At the HSE12 level, ScCu2Ga in P4/mmm shows an elastic constant C13 of 84.75 GPa, an elastic constant C33 of 134.5 GPa, an elastic constant C44 of 16.49 GPa, a Poisson's ratio (Hill average) of 0.382, a longitudinal speed of sound in a polycrystal of 4.380 km/s and a transverse speed of sound in a polycrystal of 1.912 km/s.